At the r2SCAN level, Ca2CoZnN (space group P4/mmm) shows a reflectance (450 nm) of 41 %, a reflectance (550 nm) of 44 %, a reflectance (633 nm) of 48 % and a reflectance (650 nm) of 49 %.